Co-åkermanite (Ca$_{2}$CoO$_{7}$Si$_{2}$) by r²SCAN+U -> magnetic moment 0.00 μB per atom
AlO$_{6}$Ta$_{2}$ in P4$_{2}$/mnm, tetragonal by r²SCANh -> magnetic moment 0.00 μB per atom
BiN$_{9}$ in P$\bar{1}$, triclinic by r²SCAN+D4 -> magnetic moment 0.00 μB per atom
Cl$_{5}$CuK$_{2}$ in I4mm, tetragonal by optB86b-vdW -> magnetic moment 0.00 μB per atom
SnTeZr in P4/nmm, tetragonal by r²SCAN+rVV10 -> magnetic moment 0.00 μB per atom
melilite-type Be$_{2}$Ho$_{2}$O$_{7}$Si by r²SCAN (remark: 4f moments left out) -> magnetic moment 0.00 μB per atom
Be$_{4}$LiP$_{3}$ in R$\bar{3}$m, rhombohedral by HSE -> magnetic moment 0.00 μB per atom
Li$_{6}$O$_{4}$Zn in P4$_{2}$/nmc, tetragonal by r²SCAN -> magnetic moment 0.00 μB per atom
ClO$_{8}$PPr$_{4}$ in Pmn2$_{1}$, orthorhombic by r²SCAN+rVV10 (remark: 4f moments left out) -> magnetic moment 0.00 μB per atom
Sr2SiS4 in P21/m by r²SCAN -> magnetic moment 0.00 μB per atom
ClCuO$_{2}$Sr$_{2}$ in R$\bar{3}$m, rhombohedral by r²SCAN+U+rVV10 -> magnetic moment 0.00 μB per atom
trigonal CTi$_{2}$ in R$\bar{3}$m, rhombohedral by r²SCAN -> magnetic moment 0.00 μB per atom
Al$_{3}$InSb$_{4}$ in P$\bar{4}$3m, cubic by HSEsol -> magnetic moment 0.00 μB per atom
CaGa$_{6}$Te$_{10}$ in C2, monoclinic by r²SCAN+rVV10 -> magnetic moment 0.00 μB per atom
Hg3ZrTe2Cl6 in P21/c by r²SCAN+rVV10 -> magnetic moment 0.00 μB per atom
L12 CoNi3 in Pm-3m by r²SCAN -> magnetic moment 1.04 μB per atom; vs experimental value: CoNi3 (Fm-3m): saturation moment per atom 0.9 μB (extrapolated to 0 K and infinite field, magnetic induction)